First-principles data

tetragonal CNNb<sub>4</sub> (I-4m2) by PET-OMAD-S (machine-learned potential) → E<sub>f</sub> -0.7 eV/atom
Zr2PdCu3Al2 (P3m1) by DFT (PBEsol) → E<sub>f</sub> -0.5 eV/atom
tetragonal CaGe<sub>2</sub>MgPt (I-4m2) by r2SCAN meta-GGA → E<sub>f</sub> -0.7 eV/atom
InGaS2 (Pmn21) by mBEEF (remark: doubtful: it includes the strain energy of another functional's geometry) → E<sub>f</sub> -0.6 eV/atom